First-principles data

Crystal & Symmetry & Method & Remark & Alloy formation enthalpy from the P6/mmm parent compounds HfB$_{2}$ and HfC$_{2}$ [meV/atom] \\
\hline
HfBC & P-6m2, No. 187 & MACE-MPA-0 (machine-learned potential) & doubtful: it relaxed to a cell whose proportions differ from the given one's by over 8% & -2.891 \\